Computed values

Q: What does hybrid DFT (HSE06) give for the vacancy-Be pair (V_As–Be_Ga) in cubic GaAs (charge -1, spin 1/2, about Cs symmetry, nucleus: As with 4 Ga at 2.45 to 2.49 Å, 2.49 Å from the atom with the most spin) (remark: this charge is never the stable one; the isotropic part lacks core polarization; in a test radical the isotropic part was over 25% off the all-electron value)?
A: The ⁷⁵As hyperfine principal component A1 (ordered by increasing magnitude) is 109 MHz, the ⁷⁵As principal hyperfine coupling constant of intermediate magnitude is 112 MHz and the arsenic-75 hyperfine tensor eigenvalue with the largest absolute value is 159 MHz.